Calculated properties

formula & space group & case & functional & remark & result \\
\hline
α-cristobalite SiO2(101) with 4.9 single silanols per nm² & - & etch step (*O)2SiF2 + COF2(g) → (*O)SiF3 + *OCOF (COF2 breaking the Si-O back bond; once the site has reacted with 1 HF), 1.63 nm² cell & HSE06-D3(BJ)//r2SCAN+rVV10 & r2SCAN+rVV10 missed its lab check on barriers & ΔE‡ relative to the adsorbed reactants 2.24 eV; saddle-point energy relative to the separated-reactant asymptote 1.83 eV; reverse barrier 1.94 eV \\
a free-standing (100) film of 8 cation layers cut from tetragonal (P42/nmc) Hf0.5Zr0.5O2 & - & indexed on a 3.6 × 3.6 × 5.2 Å cell, Hf and Zr in alternate planes, in-plane lattice relaxed, with areas as cut, bare & r2SCAN+rVV10 & not checked against measurements & relative energy of the parent bulk polymorph, referenced to bulk monoclinic P21/c 94.5 meV per cation \\
H_i in a-In-Ga-Zn-O (In:Ga:Zn = 5:1:6) & - & structure 7, 162 atoms per cell & HISS + transition-state theory with r2SCAN prefactors & a learned potential made the glass; the activation energy is too high, to judge by measurements & activation energy for defect diffusion (charge +1, 100–400 °C) 1.36 eV; lg(D_0 / cm² s⁻¹), charge state +1, Arrhenius fit over 100–400 °C -0.7 \\
Ru & P63/mmc & (10-12) surface, unreconstructed, terrace ending in a close pair of planes, vicinal to (10-11), second lowest-energy edge termination in PBEsol, whose least coordinated atom is Ru with 7 neighbours & r2SCAN+rVV10 on rescaled PBEsol geometries & not checked against measurements; run without spin, though a magnetic state lies lower & specific surface energy 3.76 J m⁻² \\
the gas-phase dissociative electron attachment e⁻ + TaCl5(PH3) → TaCl4(PH3) + Cl⁻ & - & - & ωB97M-V//ωB97X-D3(BJ) & not checked against measurements & thermochemical threshold E_th(0 K) -0.05 eV \\
α-Al2O3 & R-3c & Cl on O's site next to interstitial H, charge +2, C1 symmetry, local vibrational mode: the highest of 3, mainly a stretch of O-H & PBEsol at r2SCAN's lattice & rough, as the stretch pulls hard on its neighbours & ν_harm 3056 cm-1 \\
splitting of chemisorbed Co(NO) into a cobalt adatom and adsorbed NO on Co(0001) & - & - & rev-vdW-DF2 & - & length of the breaking Co-O bond in the transition state 2.67 Å; absolute value of the transition-state imaginary frequency, frozen slab 70 cm-1; net Bader charge on the adsorbate in the activated complex -0.55 e; ZPE(TS) − ZPE(reactant state) -0.01 eV \\
a-In–Ga–Zn–O with cation ratio In:Ga:Zn = 1:3:6 & - & O atom (neighbours Zn at 1.94 Å (which has 4 O), Zn at 1.97 Å (4 O), In at 2.04 Å (4 O); 2.31 Å from the defect) at interstitial H (charge 0; as H on metal; nearest metals Zn at 1.7 Å, In at 2.3 Å, Zn at 2.5 Å, Ga at 2.6 Å and Ga at 3.2 Å) & LAK on r2SCAN geometries & a learned potential made the glass; the structure isn't a minimum in HSE06; this form is never the stable one in HSE06 & spin-up minus spin-down s-electron count in the atomic PAW sphere 0.007 electrons; p-orbital spin population in the atom's PAW sphere 0.232 electrons \\